First-principles data

Pb3Se4 (space group P2, No. 3); r²SCAN+rVV10; total magnetic moment per atom 0.00 μB/atom
Co2Hf2NbN5 (space group Cm, No. 8); r²SCAN; largest atom-resolved magnetic moment 1.90 Bohr magnetons; μ0M 0.00 T; energy advantage of parallel spin alignment over the best alternative arrangement -45 meV per magnetic atom
ordered Cs2Te0.5S2.5 (space group P2_1/m, No. 11); r²SCAN; cell volume per atom 45.0 Å³/atom
HfTi2Nb5Se12 (space group P321, No. 150); r²SCAN+rVV10; ΔEf -1.21 eV/atom